First-principles data

Crystal; Case; Functional; Remark; Result
B2 TbMg(110)/orthorhombic BaCu₂Se₂(001); -; r2SCAN+rVV10 with HSE06 band edges; "this method failed a lab check: a barrier's change between two metals on one substrate; 4f levels left out"; "n-type barrier height 0.54 eV; p-type barrier height 1.14 eV"
film of tetragonal TeO₂(101) on hexagonal Ti(101̄0), which rearranged; -; r2SCAN+rVV10; this method missed its lab check; clamped-ion relative permittivity of the film in the thickness direction 5.25
film of tetragonal AgIn₅Se₈(001) on zinc-blende ZnTe(100); -; r2SCAN+rVV10; -; "work of separation 0.70 J/m^2; shortest nearest-neighbour distance across the interface 2.56 Å; interfacial dipole energy -0.54 eV"
crystalline Pt₃W/Al₂O₃ interface, with 7 O/nm² at the interface; -; r²SCAN; "a learned potential made the glass; this method failed its lab check"; effective work function (EWF) 6.538 eV
Mo(110) coating on InTaO₄(1̄11); -; r2SCAN+rVV10 with HSE06 band edges; -; n-type barrier height 1.82 eV
NiGe(001) film on Ge(001) substrate, Ti on the Ni site at the interface; 1.03×10¹⁴ atoms/cm²; r²SCAN; "the contact is strongly strained; an idealized interface; this method failed its lab check"; "relative energy E_rel on an interior Ge lattice site (main interface site taken as zero) 2.72 eV; energy on the Ni site in the fourth atomic layer of NiGe relative to the main interface site 0.21 eV; relative energy for Ni-site substitution in the 5th NiGe atomic layer (main interface site taken as zero) 0.00 eV; energy difference ΔE (Ni site in the bulk-like region of NiGe minus main interfacial site) 1.18 eV"
cubic CoSi₂(111)/rhombohedral RbLuSe₂(101̄4); -; r2SCAN+rVV10 with HSE06 band edges; this method failed a lab check: a barrier's change between two metals on one substrate; "n-type barrier height 1.26 eV; p-type barrier height 1.39 eV"
Au₂Ga/SiGe(110); -; r²SCAN; -; interface energy 0.34 J/m^2
P63mc ZnO(10-10) on Pna21 ZnGeN2(100); -; r2SCAN+rVV10; -; "work of separation 3.17 J/m^2; shortest nearest-neighbour distance across the interface 1.85 Å; interfacial dipole energy -0.49 eV"
Pt₂Sn₃/AlGaN₂(0001); -; r2SCAN with HSE06 band edges; this method failed its lab check; "n-type barrier height 1.24 eV; p-type barrier height 2.95 eV"
film of orthorhombic Sr₂PdO₃(001) on tetragonal PbClF(001); -; r2SCAN+rVV10; -; "work of separation 0.50 J/m^2; shortest nearest-neighbour distance across the interface 2.99 Å; interfacial dipole energy -0.85 eV"
Cmcm TaB(001) on Fd-3m C(111); -; r2SCAN+rVV10; -; shortest nearest-neighbour distance across the interface 1.73 Å